{"formula": "HfTiInN (11-20)", "sg": "P-3m1", "case": "7.9 Å thin film", "xc": "HSE12", "work function φ [eV]": 3.4}
{"formula": "WSnS4", "sg": "Pmmn", "case": "2D slab, 3L", "xc": "r2SCAN+rVV10+SOC", "work function φ [eV]": 6.1}
{"formula": "Nb4W3Mo2 (10-10)", "sg": "P-3m1", "case": "15.6 Å thin film", "xc": "HSE", "work function φ [eV]": 3.9}
{"formula": "MgRh2Zn2", "case": "(100) film, about 14 Å thick (on the ordered crystal's own axes), with Al for the outermost Zn", "xc": "GGA-PBEsol", "work function φ [eV]": 4.3}